First-principles data

Task: estimate the r2SCAN result for Si (Pbam).
Answer: mean atoms-in-molecules (AIM) basin volume for Si 20.9 Å³

Task: estimate the r2SCAN result for CaTiAs2 (R-3m).
Answer: formation enthalpy -1.18 eV/atom

Q: What does r2SCAN give for SrGa2S4 (I422)?
A: The calculated smallest valence-to-conduction band separation at the same k-point is 3.32 eV.

Task: estimate the r2SCAN result for Cs2BiPuO6 (Fm-3m).
Answer: formation enthalpy -2.02 eV/atom

Q: What does r2SCAN give for KMgBO3 (P213)?
A: The principal component of the electric field gradient at the potassium site is -0.179 ×10²¹ V/m², the EFG asymmetry parameter η at the K site is 0.00, the absolute value of the nuclear quadrupole coupling constant of potassium is 0.261 MHz, the highest K NQR frequency is 0.131 MHz, the principal component of the electric field gradient at the magnesium site is -0.087 ×10²¹ V/m² and the EFG asymmetry parameter η at the Mg site is 0.00.

Q: What does r²SCAN+rVV10 give for Ba2ScGaSe5 (Cmc21)?
A: The absolute value of the nuclear quadrupole coupling constant of gallium is 18.0 MHz and the highest Ga NQR frequency is 9.45 MHz.

Task: estimate the r2SCAN result for SrPtAuAl5 (Imm2).
Answer: stiffness matrix element C44 50.0 GPa, stiffness matrix element C55 54.2 GPa and stiffness matrix element C66 63.1 GPa

Task: estimate the r2SCAN result for La2NiCu2 (C2/m).
Answer: lanthanum 5d occupation number per atom 2.4, occupied La 5d band centre relative to E_F -2.08 eV, lanthanum 4f occupation number per atom 0.2, occupied La 4f band centre relative to E_F -1.80 eV, nickel 3d occupation number per atom 8.9 and occupied Ni 3d band centre relative to E_F -1.75 eV

Q: What does HSE06 give for Na2Cu2(P2O7)F2 (C2/c)?
A: The magnitude of the largest Cu magnetic moment within atomic spheres is 0.79 Bohr magnetons.

Task: estimate the HSE06 result for KCaAsI6 (P312).
Answer: calculated smallest valence-to-conduction band separation at the same k-point 3.23 eV, bandgap calculated with spin–orbit coupling (SOC) 2.92 eV and calculated minimum vertical band gap in the presence of SOC 2.94 eV

Task: estimate the r2SCAN result for LaYPdAg (Amm2).
Answer: bulk modulus K 68 GPa

Q: What does r2SCAN give for Fe5RhIr6 (Cmmm)?
A: The plasma frequency is 3.21 eV, the root-mean-square Fermi velocity is 3.23 ×10⁵ m/s, the ρ_0λ product is 16.9 ×10⁻¹⁶ Ω m², the ω_p,min is 2.96 eV, the largest intraband plasma frequency is 3.34 eV and the product of bulk resistivity and mean free path (ρ_0λ) along the optimal axis is 15.7 ×10⁻¹⁶ Ω m².

Task: estimate the GW (G0W0@r²SCAN) result for Ba2MnF6 (P-3m1).
Answer: calculated smallest valence-to-conduction band separation at the same k-point 7.89 eV, bandgap calculated with spin–orbit coupling (SOC) 7.88 eV, Z_VBM 0.78 and QP renormalization factor Z_CBM 0.86

Task: estimate the r2SCAN result for ScCuGe (P63mc).
Answer: plasma frequency 1.80 eV, root-mean-square Fermi velocity 4.07 ×10⁵ m/s, ρ_0λ product 70.4 ×10⁻¹⁶ Ω m², ω_p,min 1.22 eV, largest intraband plasma frequency 2.03 eV and product of bulk resistivity and mean free path (ρ_0λ) along the optimal axis 57.3 ×10⁻¹⁶ Ω m²

Q: What does r²SCAN+rVV10 give for C4H5CdClN2O3 (P21/c)?
A: The mean net atomic charge of Cd from Bader analysis is 1.34 e, the mean net atomic charge of C from Bader analysis is 0.66 e, the mean net atomic charge of O from Bader analysis is -1.25 e, the mean net atomic charge of N from Bader analysis is -0.80 e, the mean net atomic charge of H from Bader analysis is 0.41 e and the mean net atomic charge of Cl from Bader analysis is -0.67 e.

In the lab, NaBiO3 (R-3) shows a band gap of 2.53 eV.
Task: estimate the HSE06 result for ilmenite NaBiO3 (R-3).
Answer: calculated smallest valence-to-conduction band separation at the same k-point 2.73 eV, bandgap calculated with spin–orbit coupling (SOC) 2.67 eV and calculated minimum vertical band gap in the presence of SOC 2.75 eV

Task: estimate the r²SCAN+rVV10 result for Pd3SnTe (Pmmn).
Answer: N(E_F) 0.40 per eV per atom

Task: estimate the HSE06 result for SrCu4Sb2 (R-3m).
Answer: bandgap calculated with spin–orbit coupling (SOC) 0.00 eV

Q: What does r²SCAN+rVV10 give for RbSrAsS4 (P21/m)?
A: The As–S nearest-neighbor distance is 2.16 Å, the Sr–S nearest-neighbor distance is 3.00 Å and the Rb–S nearest-neighbor distance is 3.41 Å.

Q: What does r²SCAN+rVV10 give for Li2AgI3 (Cc)?
A: The effective hole mass along the ab-plane normal is 0.70 m0, the m_h* along a is 3.1 m0 and the hole effective mass along b is 9.0 m0.

Task: estimate the r2SCAN result for LaIrPtAl5 (Imm2).
Answer: shear modulus μ 56.5 GPa, Young's modulus 143 GPa, Poisson's ratio (μ) 0.27, D_calc 7.36 g/cm3, B 102 GPa and A^U 0.20

Q: What does r²SCAN+rVV10 give for Ag3CuIn4Te8 (P-4)?
A: The shear modulus μ is 15.2 GPa, the Young's modulus is 41.1 GPa, the Poisson's ratio (μ) is 0.35, the D_calc is 5.96 g/cm3, the B is 46.4 GPa and the A^U is 0.89.

Q: What does r²SCAN+rVV10 give for AlPSe4 (I222)?
A: The bulk modulus K is 15 GPa.

Task: estimate the r2SCAN result for La2Pd6SbP (Pmmn).
Answer: plasma frequency 2.86 eV, root-mean-square Fermi velocity 4.21 ×10⁵ m/s, ρ_0λ product 27.1 ×10⁻¹⁶ Ω m², ω_p,min 2.75 eV, largest intraband plasma frequency 3.01 eV and product of bulk resistivity and mean free path (ρ_0λ) along the optimal axis 25.1 ×10⁻¹⁶ Ω m²

Task: estimate the r²SCAN+U shifted to the HSE06 gap result for FrUF6 (R-3).
Answer: refractive index extrapolated to infinite wavelength 1.55, optical dielectric constant 2.39, n(589 nm) 1.56, zero-frequency electronic birefringence Δn(0) 0.019, birefringence Δn at 589 nm 0.020 and Abbe number 59

Q: What does r²SCAN+U give for Ni3Ti3Te2O16 (Cm)?
A: The total spin moment (SOC included) is 4.00 μB per formula unit.

Task: estimate the r2SCAN result for La2GaAl2 (C2/m).
Answer: lanthanum 5d density of states at the Fermi energy per eV per lanthanum atom 0.97, lanthanum 4f density of states at the Fermi energy per eV per lanthanum atom 0.066, gallium 4s density of states at the Fermi energy per eV per gallium atom 0.014, gallium 4p density of states at the Fermi energy per eV per gallium atom 0.19 and aluminum 3p density of states at the Fermi energy per eV per aluminum atom 0.35

Q: What does r2SCAN give for Ca2PtGe (P21/m)?
A: The volume per atom is 24.8 Å3/atom.

Task: estimate the r2SCAN result for LaPd2PtSi (I4mm).
Answer: lanthanum 5d occupation number per atom 2.0, occupied La 5d band centre relative to E_F -3.19 eV, lanthanum 4f occupation number per atom 0.2, occupied La 4f band centre relative to E_F -2.52 eV, palladium 4d occupation number per atom 9.3 and occupied Pd 4d band centre relative to E_F -3.53 eV

Q: What does r2SCAN give for LaYbZn2 (Fm-3m)?
A: The interband imaginary permittivity ε″ at 0.5 eV is 82, the interband imaginary permittivity ε″ at 0.75 eV is 40, the interband imaginary permittivity ε″ at 1 eV is 38, the interband imaginary permittivity ε″ at 1.25 eV is 24, the interband imaginary permittivity ε″ at 1.5 eV is 19 and the interband imaginary permittivity ε″ at 2 eV is 19.

Q: What does r²SCAN+rVV10 give for Li3Ce3USe8 (R-3m)?
A: The energy above the ground-state hull is 48 meV/atom, the cohesion energy is 4.85 eV/atom and the D_calc is 5.49 g/cm3.

Q: What does r²SCAN+rVV10 give for RbNa2Sn2I7 (Imm2)?
A: The mean atoms-in-molecules (AIM) basin volume for Rb is 35.6 Å³, the mean atoms-in-molecules (AIM) basin volume for Na is 10.0 Å³, the mean atoms-in-molecules (AIM) basin volume for Sn is 24.6 Å³ and the mean atoms-in-molecules (AIM) basin volume for I is 53.2 Å³.